Computed values

SrZrSi2O7 (C2) by SevenNet-l3i5 (machine-learned potential) => bulk modulus 131 GPa
YLuSi2O7 (C2) by SevenNet-l3i5 (machine-learned potential) => bulk modulus 145 GPa
BaAl2SnO6 (R-3) by MACE-MPA-0 (machine-learned potential) => bulk modulus 112 GPa
CaCuCN (P4/nmm) by MACE-MPA-0 (machine-learned potential) => bulk modulus 116 GPa
Ca2Co2AgAuGe4 (C222) by r2SCAN (remark: not the ground state; doubtful) => bulk modulus 80 GPa
CsGeSbCl6 (P312) by PET-OMAD-S (machine-learned potential) => bulk modulus 13 GPa
CaLaLuZn (I4/mmm) by r2SCAN => bulk modulus 32 GPa
Cd2Zn3S2Se3 (R3m) by PBEsol => bulk modulus 62 GPa